First-principles data

Crystal; System; Functional; Remark; Result
substitutional fluorine impurity (F_O) in amorphous InGaZnO4; on a threefold O site with Ga (1.89, 1.89 Å) and In (2.20 Å) neighbors in the defect-free host, Fermi energy at the conduction band edge, with respect to ½F2 and ½O2; DFT-r2SCAN; "a learned potential made the glass; not checked against measurements; one site in one model"; "defect formation energy E^f[X^q] for q = +1 -1.05 eV; defect formation energy E^f[X^q] for q = -1 0.65 eV"
Ru(CH2CCH2)* on Ru(0001); -; optB88-vdW//rev-vdW-DF2; the same calculation in rev-vdW-DF2 missed its lab check; ΔEf (vs. Ru(s), CH4(g), H2(g)) 3.58 eV
H_i at the a-SiO2/a-InGaZnO4 interface (model no. 2); 1.5 Å into the amorphous SiO2 from interface 1, bonded to 1 O at charge +1, bonded to 1 O at charge -1, Fermi level at the VBM of amorphous InGaZnO4, against H2 molecules; HISS; "one site in one model; its depth differs with its charge; not checked against measurements"; E^f (q = +1) -3.81 eV
Al(C2H5)Br adsorbed on the Al-terminated Al3Ti(110) surface; -; RPBE//rev-vdW-DF2; the same calculation in rev-vdW-DF2 missed its lab check; reaction energy to form it from solid aluminum and gaseous HBr, CH4 and H2 -0.16 eV
interstitial molecular O2 in amorphous indium zinc oxide (In:Zn = 1:3); at a site beside a void where it rests at charge 0 as a triplet O2 molecule, with O bonded to Zn at 2.36 Å, and O bonded to Zn at 2.31 Å, Fermi level at the conduction band minimum, against O2 gas; HSE06 (relaxed in HSE06); "a learned potential made the glass; not checked against measurements, and a related check on crystals missed; without dispersion; one site in one model; includes a lasting rearrangement of the glass"; defect formation energy E^f[X^q] for q = 0 2.44 eV
Mo(HCl)(NH2)Cl3 adsorbed on Mo/N-terminated β-Mo2N(001); -; RPBE//rev-vdW-DF2; the same calculation in rev-vdW-DF2 missed its lab check; reaction energy to form it from solid molybdenum and gaseous HCl, NH3 and H2 -3.99 eV
atomic O adsorbed on Mo(110) precovered with 10.7 O per nm²; 1.12 nm² cell; RPBE//rev-vdW-DF2; "the same calculation in rev-vdW-DF2 missed its lab check on clean surfaces; the layer has a lower arrangement that the search missed"; "energy of formation from H2O(g) and H2(g) -0.90 eV; change in E_ads with respect to the pristine surface (positive = less strongly bound) 0.51 eV"
O vacancy holding one H in amorphous Ga-Zn oxide (Ga:Zn = 1:5); site mean, EF set to the CBM, μ values = ½E(O2) and ½E(H2); HSE06 (relaxed in HSE06); "a learned potential made the glass; not checked against measurements"; defect formation energy E^f[X^q] for q = +1 3.20 eV
CF2C(O)CC(CF3)O adsorbed on the Al-terminated θ-CuAl2(001) surface; -; optB88-vdW//rev-vdW-DF2; the same calculation in rev-vdW-DF2 missed its lab check; E_form using H2O, CH4, HF and H2 gases as references 6.84 eV
peroxide defect formed by hole self-trapping (charge state +2) in a-Ga2O3; on atoms within a few Å of an O site at the top of the valence band, originally bonded to Ga at 1.76 Å, Ga at 1.83 Å, Fermi level at the conduction band minimum, against the perfect film; DFT-HSE06; "a learned potential made the glass; not checked against measurements, and a related check on crystals missed; one site in one model"; defect formation energy E^f[X^q] for q = +2 4.43 eV
PH adsorbed on the Si-terminated NiSi2(111) surface; -; rev-vdW-DF2; this method missed its lab check; energy of formation from PH3(g) and H2(g) -0.63 eV
CH3NC(CH3)N adsorbed on Sc/Si-terminated ScSi(010) (axes c < a < b); -; rev-vdW-DF2; "this method missed its lab check; the program warned about an electronic state"; formation energy E_f with respect to gaseous CH4, NH3 and H2 1.65 eV
RhCl adsorbed on Rh(111) precovered with 3.0 Cl per nm²; 1.01 nm² cell; RPBE//rev-vdW-DF2; the same calculation in rev-vdW-DF2 missed its lab check on clean surfaces; "ΔEf (vs. Rh(s), HCl(g), H2(g)) 0.62 eV; change in E_ads with respect to the pristine surface (positive = less strongly bound) 0.08 eV"
peroxide O-O bond arising from self-trapping of holes (net charge +2) in amorphous In-Ga-Zn-O with [In]:[Ga]:[Zn] = 1:4:1; within a few angstroms of one oxygen site at the valence band top, originally bonded to gallium at 1.82 and 1.91 Å and indium at 2.10 Å, Fermi level at the conduction band bottom, relative to the film without the defect; HISS; "a learned potential made the glass; not checked against measurements, and a related check on crystals missed; one site in one model; includes a lasting rearrangement of the glass"; defect formation energy E^f[X^q] for q = +2 4.70 eV
adsorbed Co(NO) on Si-terminated CoSi2(111) carrying 2.7 pre-adsorbed Co per nm²; A = 1.12 nm²; rev-vdW-DF2; "this method missed its lab check on clean surfaces; the program warned about an electronic state"; "reaction energy to form it from solid cobalt and gaseous NH3, H2O and H2 1.45 eV; change in E_ads with respect to the pristine surface (positive = less strongly bound) 0.29 eV"
an O vacancy near the interface of monoclinic HfO2(001) on amorphous SiO2; 1.7 Å into the monoclinic HfO2 from interface 2, at a site bonded to 3 Hf, Fermi level at the VBM of monoclinic HfO2, against O2 molecules; DFT-r2SCAN; "one site in one model; not checked against measurements"; "E^f (q = +1) 3.54 eV; E^f (q = 0) 6.96 eV; E^f (q = -1) 11.67 eV; E^f (q = -2) 16.46 eV"
CHOH on N/Ti-terminated TiN(100); -; optB88-vdW//rev-vdW-DF2; the same calculation in rev-vdW-DF2 missed its lab check; formation energy E_f with respect to gaseous CH4, H2O and H2 2.05 eV
Al(N(CH3)2)2Cp(ads) on aluminum/nickel-terminated NiAl(110); -; optB88-vdW//rev-vdW-DF2; the same calculation in rev-vdW-DF2 missed its lab check; "formation energy relative to gas-phase Al(N(CH3)2)2Cp -2.61 eV; reaction energy to form it from solid aluminum and gaseous CH4, NH3 and H2 6.31 eV"
Co(CH3NC(CH3)NCH2)(Me-amd) adsorbed on Co(0001); Me-amd: N,N'-dimethylacetamidinate; optB88-vdW//rev-vdW-DF2; the same calculation in rev-vdW-DF2 missed its lab check; reaction energy to form it from solid cobalt and gaseous CH4, NH3 and H2 7.51 eV
BF adsorbed on Ir(111); -; RPBE//rev-vdW-DF2; the same calculation in rev-vdW-DF2 missed its lab check; formation energy E_f with respect to gaseous BH3, HF and H2 -2.91 eV
CH3NHCH2 adsorbed on Ni(111); -; RPBE//rev-vdW-DF2; the same calculation in rev-vdW-DF2 missed its lab check; formation energy E_f with respect to gaseous CH4, NH3 and H2 2.61 eV
H_i point defect near the interface of a-HfO2 on a-In3GaZn2O8; distance to interface 2 = 3.6 Å, in a-In3GaZn2O8, CN(O) = 1 at q = +1, CN(Ga) = 1 and CN(In) = 1 at q = -1, EF - E_VBM(a-In3GaZn2O8) = 0, μ referenced to H2 molecules; HISS; "one site in one model; not checked against measurements"; E^f (q = +1) -3.34 eV
self-trapped holes (a peroxide at charge +2) in amorphous In-Ga oxide (In:Ga = 1:2); on atoms within a few Å of an O site at the top of the valence band, originally bonded to In at 2.02 Å, In at 2.08 Å, In at 2.12 Å, Fermi level at the conduction band minimum, against the perfect film; DFT-HSE06; "a learned potential made the glass; not checked against measurements, and a related check on crystals missed; one site in one model"; defect formation energy E^f[X^q] for q = +2 3.83 eV
F on O's site in amorphous In-Ga-Zn oxide (In:Ga:Zn = 2:3:1); at an O site originally bonded to Ga at 1.87 Å, Ga at 2.04 Å, In at 2.26 Å, In at 2.41 Å, Fermi level at the conduction band minimum, against ½F2 and ½O2; DFT-HSE06; "a learned potential made the glass; not checked against measurements; one site in one model; may include the glass's own relaxation"; "defect formation energy E^f[X^q] for q = +1 -0.64 eV; defect formation energy E^f[X^q] for q = -1 1.06 eV"